First-principles data

| Crystal | Space group | Method | Mean electron mass [electron masses] |
|---|---|---|---|
| CaSrSeTe | R3m | HSE06 | 0.36 |
| Sn3PbCl8 | Cm | mBJ | 0.93 |
| Ca3ZnN2O | P4/mmm | r²SCAN | 1.03 |
| H2As2ZrO6 | P-3 | r²SCAN | 1.25 |